Calculated properties

An O atom (neighbours Ga at 1.89 Å (which has 4 O), In at 2.07 Å (5 O), In at 2.14 Å (4 O); 2.32 Å from the defect) at an O vacancy (charge +1; the missing O was bonded to 3 In and 1 Zn; nearest metals Zn at 1.8 Å, In at 2.0 Å, In at 2.3 Å, In at 2.5 Å and Ga at 3.6 Å) in amorphous InGaZnO4 (a-InGaZnO4) was studied in LAK on r2SCAN geometries (remark: not checked against measurements; a learned potential made the glass; this form is never the stable one in HSE06), where its A_iso(¹⁷O) equals -70.0 MHz, its smallest-magnitude principal component of the oxygen-17 hyperfine interaction equals -57.0 MHz, its principal ¹⁷O hyperfine coupling constant of intermediate magnitude equals -57.0 MHz and its oxygen-17 principal hyperfine parameter A of largest magnitude equals -97.0 MHz.